We ran r²SCAN on MoTe2 (dopant: Nb, doping density: 10^19.8/cm³, growth: 550 °C at anion share 0.7) and found that its log₁₀ of the hole density in cm⁻³ is 19.80, its acceptor level measured from the valence-band edge is 0.0649 eV and its supersaturation in energy terms is -0.258 eV.
We ran r²SCAN on Pr2Co2B2Cl [I4/mmm] and found that its ΔHf is -0.81 eV/atom.
When CuScTe2 [I-42d] is calculated with HSE, the calculated Eg (direct) is 1.98 eV.
We ran r²SCAN+rVV10 on SnGeSeS [P21/m] and found that its magnetic moment per atom is 0.00 μB/atom.
We ran r²SCAN+U ΔSCF on NaLiMgSe2 [P3m1] and found that its Stokes shift ΔS of Eu²⁺ is 0.18 eV and its energy distance of the 5d state of divalent europium below the bottom of the conduction band is 0.16 eV.
When ZnTe with a CdTe content of 15% and phosphorus doping of 10^19.35 cm⁻³, for a growth temperature of 1000 °C and an anion share of 0 is calculated with r²SCAN, the log₁₀ of the hole density in cm⁻³ is 19.35 and the supersaturation in energy terms is -0.514 eV.
We ran r²SCAN+rVV10 on LiGeBO4 (1 0 0) [I-4] and found that its ionisation energy I at the semilocal level is 9.38 eV and its semilocal electron affinity χ = E_vac − EC is 3.88 eV.
When LiPtAl2 [Fm-3m] is calculated with r²SCAN, the calculated E_gap is 0.00 eV.